DFT results

Crystal & Space group & Case & Method & Remark & Result \\
\hline
SnGeSi6 & P-42m & - & GGA-PBEsol & - & a-axis lattice constant 5.595 angstrom; length of lattice vector c 5.604 angstrom \\
NiAgCu$_2$ & #11 & Li incorporated on the Cu sublattice (Li$_{Cu}$) (next to 9 Cu and 3 Ni), 25% Li & GGA-PBEsol & - & density of electronic states g(E) within roughly 0.4 eV on either side of the Fermi level 0.573 states/eV per atom \\
ordered W$_{0.5}$Mo$_{0.5}$O$_3$ & #99 & Nb incorporated on the W sublattice (Nb$_{W}$), 1 in 4 & r²SCAN & - & a-axis lattice constant 5.318 angstrom; length of lattice vector c 4.029 angstrom; change in average atomic volume 1.203 % \\
ordered Hf$_{0.75}$Zr$_{0.25}$ & #187 & - & GGA-PBE & without LO-TO splitting & highest-frequency Γ mode without LO–TO splitting 129 cm⁻¹ \\